According to HSEsol, AuCuRb2Br6 in C2/m has a formation energy from the elements of -0.98 eV/atom.

At the hybrid DFT (HSE06) level, Al2AsTe in R-3m shows a calculated Eg (direct) of 2.32 eV.

According to hybrid DFT (HSE06), MgLi2Si in P-43m has a calculated electronic band gap of 0.50 eV.

At the DFT (r2SCAN) level, Mg2SrAs2 in P-3m1 (no spin) shows a formation energy from the elements of -1.16 eV/atom.

According to DFT (r2SCAN), Fe2CaO4 in Cmcm has a magnetic polarization J of 0.00 T and an energy advantage of parallel spin alignment over the best alternative arrangement of -145.9 meV per magnetic atom.

According to DFT (r2SCAN), Tl3HgBa2 in P3m1 has a formation energy from the elements of -0.51 eV/atom.

At the DFT-PBE level, WV2B4 in Immm shows a formation energy from the elements of -0.62 eV/atom.

According to DFT (r2SCAN), RuMgNa2H6 in Fm-3m has a formation energy from the elements of -0.31 eV/atom.

At the r2SCAN with independent particles and HSE06's gap level, CdC2O4 in P21/c (gap: HSE06, wavelength: 589, thickness: 500) shows an independent-particle electronic dielectric constant of 2.95.

At the DFT (r2SCAN) level, KB3CN2 in Amm2 shows an atomic volume of 13.0 Å^3/atom.

At the DFT-PBE level, Li2BaZnAs2 in C2/m (no spin) shows a calculated electronic band gap of 0.62 eV.

According to DFT (r2SCAN), Bi2CdHg in P212121 has a total magnetic moment per atom of 0.00 μB per atom.

According to r2SCAN+U, V3ScO6 in P1 has an atomic volume of 10.5 Å^3/atom.

According to DFT-PBE, LaTiTaO6 in P-31c has a calculated Eg (direct) of 3.52 eV.

According to DFT-PBE, W3B16 in P3m1 has a density ρ of 7.87 g/cm3, an energy above the lowest-energy combination of other phases of 308 meV per atom, an energy of cohesion of 6.47 eV/atom and a total DOS at the Fermi energy of 0.23 per eV per atom.

When RuP4 (P-1) is measured, the band gap is 0.64 eV (h, triclinic, powder, 400 to 550 K, thermal gap, twice the resistivity activation energy, resistivity vs temperature). According to hybrid DFT (HSE06), β-RuP4 in P-1 has a calculated Eg (direct) of 2.13 eV.

According to r2SCAN+rVV10, BaFeON in P31 has an atomic volume of 16.5 Å^3/atom.

According to DFT (r2SCAN), Fe6Mn2O11 in P1 (remark: the magnetic order is undecided) has a total magnetic moment per atom of 0.02 μB per atom.

At the hybrid DFT (HSE06) level, ZrPbBa2O5 in Imm2 shows a formation energy from the elements of -2.60 eV/atom.

According to DFT (r2SCAN), Cr2MnNiO6 in R3 has a density ρ of 5.49 g/cm3, an energy above the lowest-energy combination of other phases of 23 meV per atom and an energy of cohesion of 5.26 eV/atom.

When Na3P (P63/mmc) is measured, the formation enthalpy is -32 kcal/mol (Na3As type). At the HSEsol level, Na3As-type Na3P shows a formation energy from the elements of -0.39 eV/atom.

At the DFT-PBE level, MnAu4 in I4/m shows an atomic volume of 17.3 Å^3/atom.

At the DFT-PBE level, Pt2ScLu in Cmcm shows an atomic volume of 19.2 Å^3/atom.

According to r2SCAN+rVV10, Pb5NdSb4 in R-3m (remark: 4f moments left out) has a total magnetic moment per atom of 0.00 μB per atom.

At the DFT (LDA) level, Sc6Rh8Pt8Si7 in Fm-3m (compare: elements) shows a LDA equilibrium volume of 14.65 Å^3/atom and a LDA formation energy of -1.084 eV/atom.

At the r2SCAN+rVV10 level, Mg3LaSb3 in R3m shows a total magnetic moment per atom of 0.00 μB per atom.

According to DFT (r2SCAN), CuNaS in P4/nmm (no spin) has a calculated electronic band gap of 0.87 eV.

According to DFT (r2SCAN), Os2CeB2 in Fddd has a density ρ of 12.07 g/cm3, an energy above the lowest-energy combination of other phases of -59 meV per atom, an energy of cohesion of 7.05 eV/atom and a total DOS at the Fermi energy of 0.79 per eV per atom.

At the r2SCAN+U level, Ni9O10 in P4/m shows a formation energy from the elements of -1.10 eV/atom.

According to r2SCAN+U, Re2V2Sr3O12 in P4/mmm has a density ρ of 6.73 g/cm3, an energy above the lowest-energy combination of other phases of 33 meV per atom and a total DOS at the Fermi energy of 0.24 per eV per atom.

At the r2SCAN+U level, CoMoO5P in Pnma shows an atomic volume of 11.8 Å^3/atom.

According to DFT (r2SCAN), HfCuCsSe2S in Cmcm has an elastic shear modulus of 26 GPa and an elastic modulus (E) of 64 GPa.